Simulation summary

In3GaSe2S2 (Pm), sheet, 1 layer by r²SCAN+D3(BJ) (remark: doubtful) → EA 4.41 eV
CdBr2 (R-3m), sheet, 2 layers by rVV10 → EA 4.59 eV
K2YO6I(110) (Fm-3m, cubic), film thickness 5.8 Å by r²SCAN+D3(BJ) → EA 3.12 eV
As2O3, sheet by HSE06 → EA 1.71 eV
ZrSnS4, two-dimensional structure by HSE06 → EA 5.09 eV
In3Ga3Se4Te2 (Cm, monoclinic), two-dimensional structure, 1 monolayer by LDA (remark: doubtful) → EA 4.26 eV
BaGd2PdO5(101) (P4/mbm, tetragonal), film thickness 6.5 Å by r2SCAN → EA 3.00 eV
Ga6Te4SeS, neutral S on the Te site (site 4 of 4) in a sheet, calculated in a cell of 60 atoms by r²SCAN+D4 (remark: doubtful) → EA 3.69 eV
CdHg2Se2Te(100) (Cmc2_1, orthorhombic), film thickness 6.6 Å by r2SCAN → EA 4.01 eV
FeTa2S6 (C2/m), sheet, 2 layers by HSE06 (remark: doubtful) → EA 5.62 eV
In3Ga2P4Sb (R3m), (11-20) surface, 4.1 Å film by vdW-DF3-opt2 → EA 3.93 eV
SrYAgSe3(001) (P2_1/m, monoclinic), film thickness 8.9 Å by PBEsol → EA 3.69 eV
Hf3TiS5Se3, neutral missing Se atom (site 3 of 3) in a sheet, calculated in a cell of 36 atoms by r2SCAN (remark: doubtful) → EA 5.15 eV
Cs2LaAgI6, slab cut parallel to the (10-10) plane, approximately 7 Å thick, with Cl on the outermost I sites by PBEsol → EA 2.19 eV
triberyllium dinitride, slab cut parallel to the (10-10) plane, film thickness ~7 Å by HSE06 → EA 1.88 eV
InAl2NP2 (Imm2), (100) surface, 5.6 Å film by HSE06 → EA 4.19 eV
In3GaPSb3(010) (Cm, monoclinic), film thickness 6.6 Å by r2SCAN → EA 4.46 eV
SnGe4Si(100) (I-4m2, tetragonal), 8.2 Å layer with hydrogen surface passivation by HSEsol → EA 3.24 eV
Na3Tl2Br5(100) (C2/m, monoclinic), film thickness 18.9 Å by rev-vdW-DF2 → EA 3.12 eV
ytterbium dibromide(010) (Pnnm, orthorhombic), film thickness 16.9 Å by r2SCAN (remark: 4f levels left out) → EA 2.57 eV
CsAcS2 (R-3m), (11-20) surface, 8.9 Å film by PBEsol → EA 1.69 eV
hafnium molybdate, neutral missing Mo atom in a sheet, calculated in a cell of 33 atoms by PBEsol (remark: doubtful) → EA 6.90 eV
Ga2STe2(100) (Imm2, orthorhombic), film thickness 6.2 Å by PBEsol → EA 4.27 eV
Zr4SnSe10 (C2/m, monoclinic), two-dimensional structure, 1 monolayer by r²SCAN+D3(BJ) → EA 5.39 eV
Pb2SeTe(100) (I4_1/amd, tetragonal), film thickness 15.7 Å by HSE06 → EA 3.69 eV
MgZn2Te3(010) (Cc, monoclinic), film thickness 19.8 Å by HSE06 → EA 3.19 eV
Fr2Zn2Te3(010) (C2/m, monoclinic), film thickness 4.5 Å by HSE12s (remark: doubtful: the cells may differ in a second way, such as a distortion that only some of them made, so their differences needn't come from the stated change) → EA 2.06 eV
ZnSb2(001) (P2_1/c, monoclinic), film thickness 8.6 Å by HSEsol+SOC → EA 3.73 eV
Ba2BiSbO6(010) (C2/m, monoclinic), film thickness 6.0 Å by HISS → EA 2.31 eV
Mo2SSe2Te (Cm, monoclinic), two-dimensional structure, 1 monolayer by rVV10 (remark: doubtful) → EA 3.79 eV
Cs2Te3(110) (Cmc2_1, orthorhombic), film thickness 6.9 Å by HSE06@PBE → EA 2.56 eV
Cd2HgSSe2 (I-4m2), (100) surface, 4.3 Å film by HSE06 → EA 3.62 eV